Calculated properties

Calculations on MnKF4 (P4/mmm) with HSE06 with independent particles yield an Abbe number from the HSE06 band structure of 23.9, an ion-clamped IPA dielectric constant computed on HSE06 bands of 2.16 and an α at 193 nm based on the HSE06 electronic structure of 14.65 per μm.
Calculations on dolomite-type MnSnB2O6 with HSE06 with independent particles yield an Abbe number from the HSE06 band structure of 53.6, an ion-clamped IPA dielectric constant computed on HSE06 bands of 3.13 and an α at 193 nm based on the HSE06 electronic structure of 5.58 per μm.
With HSE06 with independent particles, we obtain for Na3ScF6 (P21/c) an Abbe number from the HSE06 band structure of 89.5, an ion-clamped IPA dielectric constant computed on HSE06 bands of 1.92 and an α at 193 nm based on the HSE06 electronic structure of 0 per μm.
With HSE06 with independent particles, we obtain for Sr2La2MgTi3O12 (P1) an Abbe number from the HSE06 band structure of 27.8, an ion-clamped IPA dielectric constant computed on HSE06 bands of 4.43 and an α at 193 nm based on the HSE06 electronic structure of 67.73 per μm.
Calculations on Sr6SnO8 (Fm-3m) with HSE06 with independent particles yield an Abbe number from the HSE06 band structure of 35.7, an ion-clamped IPA dielectric constant computed on HSE06 bands of 3.12 and an α at 193 nm based on the HSE06 electronic structure of 24.98 per μm.
Calculations on rutile SnO2 with HSE06 with independent particles yield an Abbe number from the HSE06 band structure of 32.2, an ion-clamped IPA dielectric constant computed on HSE06 bands of 3.64 and an α at 193 nm based on the HSE06 electronic structure of 18.16 per μm. When SnO2 (P42/mnm) is measured, the electronic permittivity is 4 (rutile).
Calculations on In2Si2O7 (C2/m) with HSE06 with independent particles yield an Abbe number from the HSE06 band structure of 56.3 and an ion-clamped IPA dielectric constant computed on HSE06 bands of 2.95.
With HSE06 with independent particles, we obtain for ε-Bi2O3 (Pccn) an Abbe number from the HSE06 band structure of 19.2, an ion-clamped IPA dielectric constant computed on HSE06 bands of 4.75 and an α at 248 nm based on the HSE06 electronic structure of 36.57 per μm.
With HSE06 with independent particles, we obtain for LiMnVF6 (P42nm) an Abbe number from the HSE06 band structure of 65.8, an ion-clamped IPA dielectric constant computed on HSE06 bands of 2.22 and an α at 193 nm based on the HSE06 electronic structure of 5.90 per μm.
With HSE06 with independent particles, we obtain for FeSmSrO4 (I4mm) an Abbe number from the HSE06 band structure of 25.3, an ion-clamped IPA dielectric constant computed on HSE06 bands of 4.18 and an α at 193 nm based on the HSE06 electronic structure of 50.96 per μm.
Calculations on CrCs2F5 (P4/mmm) with HSE06 with independent particles yield an Abbe number from the HSE06 band structure of 74.0, an ion-clamped IPA dielectric constant computed on HSE06 bands of 2.16 and an α at 193 nm based on the HSE06 electronic structure of 0.086 per μm.
Calculations on CrNdSrO4 (I4mm) with HSE06 with independent particles yield an Abbe number from the HSE06 band structure of 36.5, an ion-clamped IPA dielectric constant computed on HSE06 bands of 4.10 and an α at 193 nm based on the HSE06 electronic structure of 34.39 per μm.
Calculations on MnNa2O3 (C2/m) with HSE06 with independent particles yield an Abbe number from the HSE06 band structure of 14.6, an ion-clamped IPA dielectric constant computed on HSE06 bands of 4.26 and an α at 248 nm based on the HSE06 electronic structure of 56.93 per μm.
With HSE06 with independent particles, we obtain for VRb2F5 (P4/mmm) an Abbe number from the HSE06 band structure of 77.2, an ion-clamped IPA dielectric constant computed on HSE06 bands of 2.02 and an α at 193 nm based on the HSE06 electronic structure of 0.62 per μm.
With HSE06 with independent particles, we obtain for GdO(NO3) (Aem2) an Abbe number from the HSE06 band structure of 42.2, an ion-clamped IPA dielectric constant computed on HSE06 bands of 2.89 and an α at 193 nm based on the HSE06 electronic structure of 17.07 per μm.
Calculations on GaAsO4 (C2221) with HSE06 with independent particles yield an Abbe number from the HSE06 band structure of 52.1 and an ion-clamped IPA dielectric constant computed on HSE06 bands of 2.63.
With HSE06 with independent particles, we obtain for NbTmSr2O6 (Imm2) an Abbe number from the HSE06 band structure of 33.5, an ion-clamped IPA dielectric constant computed on HSE06 bands of 3.83 and an α at 193 nm based on the HSE06 electronic structure of 64.77 per μm.